{"compound": "YRh3Si2", "space_group": "P6/mmm", "system": "electrons", "method": "HSE06 + spin-orbit coupling", "Seebeck coefficient α for a doping density of 1e+18/cm³ at 900 K [uV/K]": -6, "Seebeck coefficient α for a doping density of 1e+19/cm³ at 900 K [uV/K]": -6, "Seebeck coefficient α for a doping density of 1e+20/cm³ at 900 K [uV/K]": -6, "Seebeck coefficient α for a doping density of 1e+21/cm³ at 900 K [uV/K]": -8}
{"compound": "monoclinic Al(TeO3)F", "space_group": "P2_1/c, monoclinic", "system": "n-type carriers", "method": "r2SCAN + spin-orbit coupling", "Seebeck coefficient α for a doping density of 1e+18/cm³ at 900 K [uV/K]": -784, "Seebeck coefficient α for a doping density of 1e+19/cm³ at 900 K [uV/K]": -586, "Seebeck coefficient α for a doping density of 1e+20/cm³ at 900 K [uV/K]": -388, "Seebeck coefficient α for a doping density of 1e+21/cm³ at 900 K [uV/K]": -192}
{"compound": "trigonal Li2SrSiO4 (lithium strontium orthosilicate)", "space_group": "P3_121, trigonal", "system": "free holes", "method": "r2SCAN + spin-orbit coupling", "remark": "The holes are so heavy that they may hop rather than move in bands, which the calculation assumes", "Seebeck coefficient α for a doping density of 1e+18/cm³ at 900 K [uV/K]": 887, "Seebeck coefficient α for a doping density of 1e+19/cm³ at 900 K [uV/K]": 689, "Seebeck coefficient α for a doping density of 1e+20/cm³ at 900 K [uV/K]": 490, "Seebeck coefficient α for a doping density of 1e+21/cm³ at 900 K [uV/K]": 295}
{"compound": "tetragonal Ba2LaZn2TaO8", "space_group": "P4/mmm, tetragonal", "system": "free holes", "method": "HSE06 + spin-orbit coupling", "Seebeck coefficient α for a doping density of 1e+18/cm³ at 900 K [uV/K]": 647, "Seebeck coefficient α for a doping density of 1e+19/cm³ at 900 K [uV/K]": 454, "Seebeck coefficient α for a doping density of 1e+20/cm³ at 900 K [uV/K]": 258, "Seebeck coefficient α for a doping density of 1e+21/cm³ at 900 K [uV/K]": 79}